Calculations on a Co gate electrode on a-SiO2 with DFT (r2SCAN) (remark: a learned potential made the glass) yield an effective work function of 4.23 eV, a work function of the separated electrode of 4.46 eV and a rigid work of separation of 0.942 J/m2.
With r2SCAN+rVV10, we obtain for P-31m Ta2N(0001) on Fm-3m Au(111), fit 2 a work of separation (WoS) of 4.00 J/m2, a minimum atom–atom distance between film and substrate of 2.66 Å and a work function of Ta2N minus that of Au of -0.277 eV.
With r2SCAN+rVV10, we obtain for Cr(110) on MgF2(101) (rutile structure) (remark: this method failed a lab check: a work of adhesion's change between two substrates) an interfacial cleavage energy of 0.790 J/m2, a work of adhesion Wad (at most 2γ_metal) of 0.791 J/m2 and a wetting angle of 138 deg.
With r2SCAN+rVV10 with HSE06 band edges, we obtain for a CaMg2Sb2(0001)/SrTiO3(100) junction a valence band step from SrTiO3 to CaMg2Sb2 of 3.37 eV and a conduction band step from SrTiO3 to CaMg2Sb2 of 1.21 eV.
Calculations on C2/c MgGeO3(010) on I-42d CuPN2(110) with r2SCAN+rVV10 yield a work of separation (WoS) of 1.18 J/m2, a minimum atom–atom distance between film and substrate of 1.68 Å and an interface dipole potential of -0.774 eV.
Calculations on a LiF(100)/Cu2CdSnTe4(001) junction with r2SCAN+rVV10 with HSE06 band edges yield a valence band step from Cu2CdSnTe4 to LiF of -4.93 eV and a conduction band step from Cu2CdSnTe4 to LiF of 6.40 eV.
With r2SCAN+rVV10, we obtain for an AlB2(0001)/BeF2(10-10) stack a minimum atom–atom distance between film and substrate of 1.80 Å.
With r2SCAN+rVV10, we obtain for monoclinic Sr3Si2As4 [C2/c] a shear modulus of 33 GPa and an elastic modulus of 81 GPa.
Calculations on a HoHg(110)/Tm2O3(110) stack with r2SCAN+rVV10 yield a minimum atom–atom distance between film and substrate of 2.19 Å and an interface dipole potential of 2.55 eV.
Calculations on a NbSe3(001)/RbNdS2(0001) stack, lattice match 2 with r2SCAN+rVV10 yield a minimum atom–atom distance between film and substrate of 3.31 Å and an interface dipole potential of 3.04 eV.
With HSE06 + spin-orbit coupling, we obtain for AlAs/AlP, pseudomorphic on GaAs(001) a conduction band step from AlAs to AlP of -0.427 eV, a valence band step from AlP to AlAs of 0.342 eV, a calculated bandgap of AlAs of 1.97 eV and a calculated bandgap of AlP of 1.89 eV.
Calculations on an YScO3(100)/cubic ZnS(110) stack with r2SCAN+rVV10 yield a work of separation (WoS) of 1.22 J/m2, a minimum atom–atom distance between film and substrate of 1.99 Å and an interface dipole potential of -1.16 eV.
Calculations on an InSiTe3(0001)/MgB7(001) stack with r2SCAN+rVV10 yield a work of separation (WoS) of 1.02 J/m2, a minimum atom–atom distance between film and substrate of 1.95 Å and an interface dipole potential of 0.320 eV.
With r2SCAN+rVV10, we obtain for YOF(0001) (rhombohedral oxyfluoride structure) with a La(001) overlayer (remark: this method failed a lab check: a work of adhesion's change between two substrates) an interfacial cleavage energy of 0.640 J/m2, a work of adhesion Wad (at most 2γ_metal) of 0.639 J/m2 and a wetting angle of 104 deg.
Calculations on anti-Ruddlesden–Popper Ca4As2O [I4/mmm] with an estimate of the branch point (r2SCAN+rVV10) yield a charge neutrality level above the VBM of 0.77 eV.
Calculations on F-43m BN(110) on Pnma Bi2S3(100), fit 2 with r2SCAN+rVV10 yield a work of separation (WoS) of 0.397 J/m2, a minimum atom–atom distance between film and substrate of 2.15 Å and an interface dipole potential of 0.879 eV.